Computed values

a-InGaZnO4 (cooling rate 3 K/ps), O atom (bonded to 2 In, 1 Ga and 1 Zn; 3.01 Å from the defect) at an O vacancy holding two H (charge 0; as two H on metals; the missing O was bonded to 2 In and 1 Ga; nearest metals Ga at 1.9 Å, In at 2.0 Å, In at 2.5 Å, Zn at 3.1 Å and Ga at 3.4 Å) by r²SCAN (remark: such values missed their lab check; a learned potential made the glass) -> ¹⁷O quadrupolar coupling constant C_Q 3.10 MHz, asymmetry ηQ of the quadrupole coupling tensor 0.83